formula	system	functional	remark	ΔE_seg (bulk Rh substitutional reference, negative = exothermic segregation) [eV]
Ni impurity in the Σ5 (001) twist GB of fcc Rh	replacing the most tightly squeezed rhodium atom, one solute atom for every 0.72 nm²	r²SCAN	this method missed its lab check	-0.15